Simulation summary

Within r²SCAN with half a core hole, an O atom (neighbours Zn at 1.96 Å (which has 4 O), Zn at 2.02 Å (4 O), In at 2.26 Å (5 O), In at 2.27 Å (6 O); 2.52 Å from the defect) at an O vacancy (charge +2; the missing O was bonded to 2 In and 1 Zn; nearest metals In at 2.1 Å, Zn at 2.2 Å, In at 2.3 Å, Zn at 2.9 Å and In at 2.9 Å) in indium zinc oxide (amorphous, 1 In per 1 Zn) (1 eV line broadening, absolute energy scale set by the measured peak of ZnO) (remark: not checked against measurements; a learned potential made the glass) is found to have an O K-edge XANES peak height (absolute cross section, peak 1 of 3) of 1.05 Mb, an O K-edge absorption cross section at the 2nd of 3 peaks of 1.17 Mb and an oxygen K-edge X-ray absorption cross section at peak 3 of 3 of 0.44 Mb.